Simulation summary

1. Ca1 Ga4 [C2/m, no. 12], Ge in dilute solid solution: r2SCAN (remark: it replaces Ga; with a chemical potential of -0.17 eV for the replaced atom) heat of solution ΔH_sol from the pure element 0.34 eV
2. ordered Cd0.5Zn0.5Te(11-20) surface [P3m1, no. 156], top layer CdZnTe2, then CdZnTe2: r2SCAN+rVV10 mean in-plane tensile surface stress 0.4 N/m